First-principles data

| crystal | system | theory | remark | activation barrier from the adsorbed reactant [eV] |
|---|---|---|---|---|
| the reaction AlHCl* → AlH* + Cl* on Al/Rh-terminated RhAl(110) | - | RPBE//rev-vdW-DF2 | a bond is so stretched that an adsorbate may be little more than its pieces | 1.01 |
| elementary step CH2CCHCH* → CH2CCHC* + H* on the Si-terminated (011) surface of PtSi (axes b < a < c) | - | rev-vdW-DF2 | this method missed its lab check | 2.30 |
| surface reaction CNH2_ads → CNH_ads + H_ads on C54-type TiSi2(131) terminated by both Si and Ti atoms (axis convention a < b < c) | - | rev-vdW-DF2 | this method missed its lab check | 1.25 |
| reaction Al(hfac)(CH3)* → Al(hfac)* + CH3* on Al-terminated θ-CuAl2(001) | hfac: hexafluoroacetylacetonate | RPBE//rev-vdW-DF2 | - | 1.45 |